crystal  space group  method  volume [Å³/atom]
ScBa2GeO3  P4/nmm  r²SCAN+rVV10  20